1. monoclinic HfO₂ (space group No. 14), zirconium replacing hafnium next to interstitial hydrogen (Zr_Hf–Hᵢ), charge 0, spin 1/2, about C1 symmetry, nucleus: Hf with 7 O at 2.06 to 2.25 Å, 3.23 Å from the atom with the most spin: PBEsol on HSE06 geometries (remark: hardly checked against measurements for such a metal; this charge is never the stable one; the isotropic part lacks core polarization) ¹⁷⁷Hf Fermi contact hyperfine interaction -7.44 MHz, ¹⁷⁷Hf dipolar HFC A_dip (A∥ = A_iso + 2A_dip) 3.60 MHz